transition state 3 of the Y(OH)F(H₂O)-OY(OH)₂(H₂O) + HF₂⁻ reaction in water (Y–O scission pathway, cluster model of Y₂O₃), 3 further explicit waters, etchant at 1 mol/L, a path on which the metal first binds the new group; at this point: Y-O forms and Y-O breaks by B3LYP-D4/C-PCM → internuclear distance of the scissile Y–O bond to the leaving group 3.125 Å, abs(ν_imag) 72 cm⁻¹, yttrium–oxygen separation along the forming bond 2.463 Å, forming bond–leaving group bond angle 52 deg